Simulation summary

Ru4IrRhSi2 [P-4m2, no. 115] by HSE06 -> volume 13.3 Å³/atom
Sc5Ge3 [P63/mcm, no. 193], under biaxial strain of +1.5% in the (0001) plane by PBEsol -> volume 20.0 Å³/atom